Q: What does r2SCAN + Boltzmann transport with a constant relaxation time give for fcc caesium (r2SCAN structure) (remark: this method missed its lab check on Hall coefficients for a constant mean free path)?
A: The ordinary RH at 295 K (low-field limit, negative if electron-like) is -7.44 ×10⁻¹⁰ m³/C.

Task: estimate the r2SCAN + Boltzmann transport with a constant relaxation time result for ZnHf2 in I4/mmm, no. 139 (r2SCAN structure) (remark: this method missed its lab check on Hall coefficients for a constant mean free path).
Answer: low-field ordinary Hall constant at 295 K for a field applied along the a direction (positive if hole-like) -3.08 ×10⁻¹⁰ m³/C, normal Hall coefficient at 295 K in a weak magnetic field parallel to c (negative for n-type conduction) -2.39 ×10⁻¹⁰ m³/C and direction-averaged ordinary low-field Hall coefficient RH at 295 K (negative for electrons) -2.85 ×10⁻¹⁰ m³/C

Q: What does PBEsol + Boltzmann transport with a constant mean free path give for C54 titanium disilicide in Fddd, no. 70 (r2SCAN structure, axes a < b < c) (remark: the same calculation in r2SCAN missed its lab check; the mean Hall coefficient's sign depends on the scattering that is assumed)?
A: The low-field ordinary Hall constant at 295 K for a field applied along the a direction (positive if hole-like) is 2.02 ×10⁻¹⁰ m³/C, the weak-field ordinary Hall coefficient at 295 K with the magnetic field along the b axis is 1.66 ×10⁻¹⁰ m³/C, the normal Hall coefficient at 295 K in a weak magnetic field parallel to c (negative for n-type conduction) is 2.18 ×10⁻¹⁰ m³/C and the direction-averaged ordinary low-field Hall coefficient RH at 295 K (negative for electrons) is 1.96 ×10⁻¹⁰ m³/C.

Task: estimate the LAK + Boltzmann transport with a constant relaxation time result for MoHfP in P-62m, no. 189 (r2SCAN structure) (remark: the same calculation in r2SCAN missed its lab check on Hall coefficients for a constant mean free path; the mean Hall coefficient's sign depends on the scattering that is assumed; so anisotropic that a polycrystal's value can lie far from the mean).
Answer: low-field ordinary Hall constant at 295 K for a field applied along the a direction (positive if hole-like) 1.99 ×10⁻¹⁰ m³/C, normal Hall coefficient at 295 K in a weak magnetic field parallel to c (negative for n-type conduction) -10.4 ×10⁻¹⁰ m³/C and direction-averaged ordinary low-field Hall coefficient RH at 295 K (negative for electrons) -2.15 ×10⁻¹⁰ m³/C

Task: estimate the r2SCAN + Boltzmann transport with electron-phonon scattering result for ZrP in Fm-3m (remark: this method missed its lab check on Hall coefficients for a constant mean free path).
Answer: ordinary RH at 295 K (low-field limit, negative if electron-like) -3.45 ×10⁻¹⁰ m³/C and μ_Hall (T = 295 K, e-ph scattering only) 12 cm2/V·s

Task: estimate the PBEsol + Boltzmann transport with a constant relaxation time result for AlAu2Hf3 in Fd-3m, no. 227 (r2SCAN structure) (remark: the same calculation in r2SCAN missed its lab check on Hall coefficients for a constant mean free path).
Answer: ordinary RH at 295 K (low-field limit, negative if electron-like) 12.1 ×10⁻¹⁰ m³/C

Q: What does LAK + Boltzmann transport with a constant mean free path give for SnGaSr in P63/mmc, no. 194 (r2SCAN structure) (remark: the same calculation in r2SCAN missed its lab check; so anisotropic that a polycrystal's value can lie far from the mean)?
A: The low-field ordinary Hall constant at 295 K for a field applied along the a direction (positive if hole-like) is -31.2 ×10⁻¹⁰ m³/C, the normal Hall coefficient at 295 K in a weak magnetic field parallel to c (negative for n-type conduction) is -3.10 ×10⁻¹⁰ m³/C and the direction-averaged ordinary low-field Hall coefficient RH at 295 K (negative for electrons) is -21.8 ×10⁻¹⁰ m³/C.

Q: What does r2SCAN+SOC + Boltzmann transport with a constant relaxation time give for WTe2 in Pmn21 (r2SCAN structure, axes a < b < c) (remark: the same calculation in r2SCAN missed its lab check on Hall coefficients for a constant mean free path; without dispersion, so weakly bound layers or chains may lie too far apart; its Fermi surface is small, so slight doping could change this greatly; so anisotropic that a polycrystal's value can lie far from the mean)?
A: The low-field ordinary Hall constant at 295 K for a field applied along the a direction (positive if hole-like) is -289 ×10⁻¹⁰ m³/C, the weak-field ordinary Hall coefficient at 295 K with the magnetic field along the b axis is -230 ×10⁻¹⁰ m³/C, the normal Hall coefficient at 295 K in a weak magnetic field parallel to c (negative for n-type conduction) is -284 ×10⁻¹⁰ m³/C and the direction-averaged ordinary low-field Hall coefficient RH at 295 K (negative for electrons) is -268 ×10⁻¹⁰ m³/C.

Task: estimate the LAK + Boltzmann transport with a constant relaxation time result for InP3 in R-3m (r2SCAN structure) (remark: the same calculation in r2SCAN missed its lab check on Hall coefficients for a constant mean free path; its Fermi surface is small, so slight doping could change this greatly; the mean Hall coefficient's sign depends on the scattering that is assumed).
Answer: low-field ordinary Hall constant at 295 K for a field applied along the a direction (positive if hole-like) -148 ×10⁻¹⁰ m³/C, normal Hall coefficient at 295 K in a weak magnetic field parallel to c (negative for n-type conduction) -160 ×10⁻¹⁰ m³/C and direction-averaged ordinary low-field Hall coefficient RH at 295 K (negative for electrons) -152 ×10⁻¹⁰ m³/C

Q: What does HSE06 + Boltzmann transport with a constant relaxation time give for RhHfGe in Pnma, no. 62 (r2SCAN structure, axes b < a < c) (remark: the same calculation in r2SCAN missed its lab check on Hall coefficients for a constant mean free path)?
A: The low-field ordinary Hall constant at 295 K for a field applied along the a direction (positive if hole-like) is -0.639 ×10⁻¹⁰ m³/C, the weak-field ordinary Hall coefficient at 295 K with the magnetic field along the b axis is 2.42 ×10⁻¹⁰ m³/C, the normal Hall coefficient at 295 K in a weak magnetic field parallel to c (negative for n-type conduction) is 1.29 ×10⁻¹⁰ m³/C and the direction-averaged ordinary low-field Hall coefficient RH at 295 K (negative for electrons) is 1.02 ×10⁻¹⁰ m³/C.

Q: What does PBEsol + Boltzmann transport with a constant relaxation time give for ScRu2 in P63/mmc (r2SCAN structure) (remark: the same calculation in r2SCAN missed its lab check on Hall coefficients for a constant mean free path; a component's sign depends on the scattering that is assumed; so anisotropic that a polycrystal's value can lie far from the mean)?
A: The low-field ordinary Hall constant at 295 K for a field applied along the a direction (positive if hole-like) is 2.29 ×10⁻¹⁰ m³/C, the normal Hall coefficient at 295 K in a weak magnetic field parallel to c (negative for n-type conduction) is 2.62 ×10⁻¹⁰ m³/C and the direction-averaged ordinary low-field Hall coefficient RH at 295 K (negative for electrons) is 2.40 ×10⁻¹⁰ m³/C.

Task: estimate the r2SCAN + Boltzmann transport with a constant relaxation time result for Al4Sr10Si6O in Immm, no. 71 (r2SCAN structure, axes a < b < c) (remark: this method missed its lab check on Hall coefficients for a constant mean free path; the mean Hall coefficient's sign depends on the scattering that is assumed; so anisotropic that a polycrystal's value can lie far from the mean; numerically unsure, as it hardly conducts in one direction).
Answer: low-field ordinary Hall constant at 295 K for a field applied along the a direction (positive if hole-like) -146 ×10⁻¹⁰ m³/C, weak-field ordinary Hall coefficient at 295 K with the magnetic field along the b axis -43.8 ×10⁻¹⁰ m³/C, normal Hall coefficient at 295 K in a weak magnetic field parallel to c (negative for n-type conduction) -2.12 ×10⁻¹⁰ m³/C and direction-averaged ordinary low-field Hall coefficient RH at 295 K (negative for electrons) -63.8 ×10⁻¹⁰ m³/C

Q: What does PBEsol + Boltzmann transport with a constant relaxation time give for InPt2Y in P63/mmc, no. 194 (r2SCAN structure) (remark: the same calculation in r2SCAN missed its lab check on Hall coefficients for a constant mean free path; the mean Hall coefficient's sign depends on the scattering that is assumed)?
A: The low-field ordinary Hall constant at 295 K for a field applied along the a direction (positive if hole-like) is -0.486 ×10⁻¹⁰ m³/C, the normal Hall coefficient at 295 K in a weak magnetic field parallel to c (negative for n-type conduction) is 2.14 ×10⁻¹⁰ m³/C and the direction-averaged ordinary low-field Hall coefficient RH at 295 K (negative for electrons) is 0.390 ×10⁻¹⁰ m³/C.

Task: estimate the r2SCAN + Boltzmann transport with a constant relaxation time result for Li in Im-3m (r2SCAN structure) (remark: this method missed its lab check on Hall coefficients for a constant mean free path).
Answer: ordinary RH at 295 K (low-field limit, negative if electron-like) -1.27 ×10⁻¹⁰ m³/C

Q: What does HSE06 + Boltzmann transport with a constant mean free path give for Ni7Lu3B2 in P63/mmc, no. 194 (r2SCAN structure) (remark: the same calculation in r2SCAN missed its lab check)?
A: The low-field ordinary Hall constant at 295 K for a field applied along the a direction (positive if hole-like) is -3.00 ×10⁻¹⁰ m³/C, the normal Hall coefficient at 295 K in a weak magnetic field parallel to c (negative for n-type conduction) is -4.73 ×10⁻¹⁰ m³/C and the direction-averaged ordinary low-field Hall coefficient RH at 295 K (negative for electrons) is -3.58 ×10⁻¹⁰ m³/C.

Task: estimate the LAK + Boltzmann transport with a constant mean free path result for CdBa in Pm-3m, no. 221 (r2SCAN structure) (remark: the same calculation in r2SCAN missed its lab check).
Answer: ordinary RH at 295 K (low-field limit, negative if electron-like) 1.82 ×10⁻¹⁰ m³/C